Calculated properties

Within DD-r2SCAN, a Mg-for-B substitution in hexagonal BN (N↑ − N↓ equivalent to 2 μB at q = +1 and 1 μB at q = 0) (remark: it has rearranged away from the named sites; such values missed their lab check) is found to have an E_em^vert (e⁻ capture, initial q = +1) of 4.51 eV, a vertical excitation energy from the defect level to the CBM, initial charge state 0 of 5.81 eV, a vertical emission energy for recombination of a valence band hole with the defect in charge state 0 of 0.93 eV and a Franck-Condon photoionization energy for hole release from charge +1 of 2.23 eV.